Computed values

DFT (PBEsol) gives Ba1 O3 Ta1 (P6₃/mmc) a ρ_calc of 8.449 g/cm3, a mean nearest-neighbor separation of 2.225 angstrom, a unit cell dimension a of 5.941 angstrom, a cell length c of 9.421 angstrom and a mean distance d_avg of the 6 nearest atoms from the Ta site of 2.053 angstrom.